Computed values

Task: estimate the harmonic transition-state theory on rev-vdW-DF2 result for CH₃NCCH₂(a) → CH₃NCCH(a) + H(a) on the Ru(101̄1) facet (remark: this method missed its lab check on barriers).
Answer: log10 of the forward rate constant in s⁻¹ (200 °C) 9.8, log10 of the forward rate constant in s⁻¹ (300 °C) 10.4, log10 of the forward rate constant in s⁻¹ (400 °C) 10.8, log10 of the backward rate constant in s⁻¹ (300 °C, per site at unit coverages) 6.1 and log10 of the reaction probability per collision from the gas (300 °C) 0.0

Q: What does harmonic transition-state theory on optB88-vdW//rev-vdW-DF2 give for the MoO(OH)I₂* + H* → MoOI₂* + H₂O* step on the (321) surface of Mo (remark: the same calculation in rev-vdW-DF2 missed its lab check on barriers; a bond is so stretched that an adsorbate may be little more than its pieces; the path may rise further; the barrier may be far too high, as the path may not begin at the reactant's lowest pose; only an estimate, as no saddle converged)?
A: The log10 of the forward rate constant in s⁻¹ (200 °C, per site at unit coverages) is -7.9, the log10 of the forward rate constant in s⁻¹ (300 °C, per site at unit coverages) is -4.2, the log10 of the forward rate constant in s⁻¹ (400 °C, per site at unit coverages) is -1.7 and the log10 of the backward rate constant in s⁻¹ (300 °C, per site at unit coverages) is 5.7.

Q: What does harmonic transition-state theory on rev-vdW-DF2 give for hydrogen-assisted abstraction RhCl(PF₃)₂* + H* → Rh(PF₃)₂* + HCl* on Rh(111) precovered with 12.7 H per nm² (1.57 nm² cell) (remark: this method missed its lab check on clean surfaces' barriers; may be too fast, as any rise to the separated fragments isn't counted)?
A: The log10 of the forward rate constant in s⁻¹ (200 °C, per site at unit coverages) is 0.8, the log10 of the forward rate constant in s⁻¹ (300 °C, per site at unit coverages) is 3.1 and the log10 of the forward rate constant in s⁻¹ (400 °C, per site at unit coverages) is 4.7.

Task: estimate the harmonic transition-state theory on r²SCAN+rVV10//rev-vdW-DF2 result for the reaction CH3CH2OH* → CH3CH2O* + H* on Ir(111) precovered with 11.6 F per nm² (1.03 nm² cell) (remark: the same calculation in rev-vdW-DF2 missed its lab check on clean surfaces' barriers).
Answer: log10 of the forward rate constant in s⁻¹ (200 °C) -3.2, log10 of the forward rate constant in s⁻¹ (300 °C) -0.3, log10 of the forward rate constant in s⁻¹ (400 °C) 1.7 and log10 of the backward rate constant in s⁻¹ (300 °C, per site at unit coverages) 5.8

Task: estimate the harmonic transition-state theory on RPBE//rev-vdW-DF2 result for the reaction Mo(N(CH3)2)2* + H* → Mo(N(CH3)2)* + HN(CH3)2* on Si-terminated Mo3Si(110) (remark: the saddle is only one stage's, and another may be higher; DFT didn't follow the whole path).
Answer: log10 of the forward rate constant in s⁻¹ (200 °C, per site at unit coverages) 6.6, log10 of the forward rate constant in s⁻¹ (300 °C, per site at unit coverages) 8.1, log10 of the forward rate constant in s⁻¹ (400 °C, per site at unit coverages) 9.2 and log10 of the backward rate constant in s⁻¹ (300 °C, per site at unit coverages) 7.8

Task: estimate the harmonic transition-state theory on optB88-vdW//rev-vdW-DF2 result for the reaction MoBr3* → MoBr2* + Br* on Si-terminated tetragonal MoSi2(112) (remark: the same calculation in rev-vdW-DF2 missed its lab check on barriers).
Answer: log10 of the forward rate constant in s⁻¹ (200 °C) 11.5, log10 of the forward rate constant in s⁻¹ (300 °C) 11.6, log10 of the forward rate constant in s⁻¹ (400 °C) 11.7 and log10 of the backward rate constant in s⁻¹ (300 °C, per site at unit coverages) 8.2